Simulation summary

We ran HSE06 on Br on O's site in monoclinic HfO2 (P21/c) (in its lowest form at each charge) (remark: the supercell may bias an open shell's anisotropy; not checked against measurements) and found that its transition level above the valence band top at a hydrostatic volume change of -1.5% (+1/0) is 5.280 eV, its transition level above the valence band top at a hydrostatic volume change of +1.5% (+1/0) is 5.210 eV, its transition level above the valence band top at -2% biaxial strain in the (001) plane (+1/0) is 5.289 eV, its transition level above the valence band top at +2% biaxial strain in the (001) plane (+1/0) is 5.219 eV, its transition level above the valence band top at -1% strain under uniaxial stress along [100] (+1/0) is 5.288 eV and its transition level above the valence band top at +1% strain under uniaxial stress along [100] (+1/0) is 5.187 eV.
When Al on Zn's site next to a vacancy of In in InGaZnO4 (P2/m) (with its cations ordered, in its lowest form at each charge) is calculated with HSE06 (remark: the supercell may bias an open shell's anisotropy; not checked against measurements), the transition level above the valence band top at a hydrostatic volume change of -1.5% (-1/-2) is 1.277 eV, the transition level above the valence band top at a hydrostatic volume change of +1.5% (-1/-2) is 1.311 eV, the transition level above the valence band top at -2% biaxial strain in the (001) plane (-1/-2) is 1.362 eV, the transition level above the valence band top at +2% biaxial strain in the (001) plane (-1/-2) is 1.222 eV, the transition level above the valence band top at -1% strain under uniaxial stress along [100] (-1/-2) is 1.309 eV and the transition level above the valence band top at +1% strain under uniaxial stress along [100] (-1/-2) is 1.275 eV.
When Sb at the N position in wurtzite AlN (in its lowest form at each charge) is calculated with HSE06 (remark: not checked against measurements), the transition level above the valence band top at a hydrostatic volume change of -1.5% (+2/+1) is 1.402 eV, the transition level above the valence band top at a hydrostatic volume change of +1.5% (+2/+1) is 1.354 eV, the transition level above the valence band top at +2% biaxial strain in the (001) plane (+2/+1) is 1.076 eV, the transition level above the valence band top at -1% strain under uniaxial stress along [100] in the most favourable orientation (+2/+1) is 1.489 eV and the transition level above the valence band top at +1% strain under uniaxial stress along [100] in the most favourable orientation (+2/+1) is 1.359 eV.
We ran HSE06 on interstitial Al in α-Al2O3 (R-3c) (in its lowest form at each charge) (remark: not checked against measurements) and found that its transition level above the valence band top at a hydrostatic volume change of -1.5% (+3/+1) is 6.656 eV, its transition level above the valence band top at a hydrostatic volume change of +1.5% (+3/+1) is 6.453 eV, its transition level above the valence band top at -2% biaxial strain in the (001) plane (+3/+1) is 6.824 eV, its transition level above the valence band top at +2% biaxial strain in the (001) plane (+3/+1) is 6.057 eV, its transition level above the valence band top at -1% strain under uniaxial stress along [100] (+3/+1) is 6.597 eV and its transition level above the valence band top at +1% strain under uniaxial stress along [100] (+3/+1) is 6.461 eV.
When the O-O pair ($\mathrm{O_{i}}$–$\mathrm{O_{i}}$) in 4H-SiC (P6$_{3}$mc) (in its lowest form at each charge) is calculated with HSE06 (remark: not checked against measurements), the transition level above the valence band top at a hydrostatic volume change of -1.5% (0/-2) is 2.393 eV, the transition level above the valence band top at a hydrostatic volume change of +1.5% (0/-2) is 2.369 eV, the transition level above the valence band top at -2% biaxial strain in the (001) plane (0/-2) is 2.474 eV, the transition level above the valence band top at +2% biaxial strain in the (001) plane (0/-2) is 2.110 eV, the transition level above the valence band top at -1% strain under uniaxial stress along [100] in the most favourable orientation (0/-2) is 2.311 eV and the transition level above the valence band top at +1% strain under uniaxial stress along [100] in the most favourable orientation (0/-2) is 2.292 eV.
We ran HSE06 on a substitutional W atom in c-Si (in its lowest form at each charge) and found that its transition level above the valence band top at a hydrostatic volume change of -1.5% (0/-1) is 1.066 eV, its transition level above the valence band top at a hydrostatic volume change of +1.5% (0/-1) is 1.096 eV, its transition level above the valence band top at -1% strain under uniaxial stress along [110] in the most favourable orientation (0/-1) is 0.989 eV and its transition level above the valence band top at +1% strain under uniaxial stress along [110] in the most favourable orientation (0/-1) is 1.038 eV.
When N on O's site next to a vacancy of O in monoclinic ZrO2 (P21/c) (in its lowest form at each charge) is calculated with HSE06 (remark: the supercell may bias an open shell's anisotropy; its two charges lie on unlike sites or axes; not checked against measurements), the transition level above the valence band top at a hydrostatic volume change of -1.5% (0/-1) is 4.422 eV, the transition level above the valence band top at a hydrostatic volume change of +1.5% (0/-1) is 4.382 eV, the transition level above the valence band top at -2% biaxial strain in the (001) plane (0/-1) is 4.553 eV, the transition level above the valence band top at +2% biaxial strain in the (001) plane (0/-1) is 4.297 eV, the transition level above the valence band top at -1% strain under uniaxial stress along [100] (0/-1) is 4.447 eV and the transition level above the valence band top at +1% strain under uniaxial stress along [100] (0/-1) is 4.354 eV.
When the Pt interstitial in α-quartz SiO$_{2}$ (in its lowest form at each charge) is calculated with HSE06 (remark: the supercell may bias an open shell's anisotropy; not checked against measurements), the transition level above the valence band top at a hydrostatic volume change of -1.5% (+2/+1) is 1.932 eV, the transition level above the valence band top at a hydrostatic volume change of +1.5% (+2/+1) is 1.883 eV, the transition level above the valence band top at -2% biaxial strain in the (001) plane (+2/+1) is 1.934 eV, the transition level above the valence band top at -1% strain under uniaxial stress along [100] in the most favourable orientation (+2/+1) is 1.917 eV and the transition level above the valence band top at +1% strain under uniaxial stress along [100] in the most favourable orientation (+2/+1) is 1.915 eV.
We ran HSE06 on interstitial Ta in wurtzite GaN (P63mc) (in its lowest form at each charge) (remark: the same atoms are lower as another defect; not checked against measurements) and found that its transition level above the valence band top at a hydrostatic volume change of -1.5% (+3/+2) is 2.203 eV, its transition level above the valence band top at a hydrostatic volume change of +1.5% (+3/+2) is 2.188 eV, its transition level above the valence band top at +2% biaxial strain in the (001) plane (+3/+2) is 2.237 eV, its transition level above the valence band top at -1% strain under uniaxial stress along [100] in the most favourable orientation (+3/+2) is 2.116 eV and its transition level above the valence band top at +1% strain under uniaxial stress along [100] in the most favourable orientation (+3/+2) is 2.202 eV.
When the Al-O pair ($\mathrm{Al_{Si}}$–$\mathrm{O_{i}}$) in β-Si$_{3}$N$_{4}$ (in its lowest form at each charge) is calculated with HSE06 (remark: the supercell may bias an open shell's anisotropy; not checked against measurements), the transition level above the valence band top at a hydrostatic volume change of -1.5% (0/-1) is 0.700 eV, the transition level above the valence band top at a hydrostatic volume change of +1.5% (0/-1) is 0.711 eV, the transition level above the valence band top at -2% biaxial strain in the (001) plane (0/-1) is 0.632 eV, the transition level above the valence band top at +2% biaxial strain in the (001) plane (0/-1) is 0.759 eV, the transition level above the valence band top at -1% strain under uniaxial stress along [100] in the most favourable orientation (0/-1) is 0.674 eV and the transition level above the valence band top at +1% strain under uniaxial stress along [100] in the most favourable orientation (0/-1) is 0.665 eV.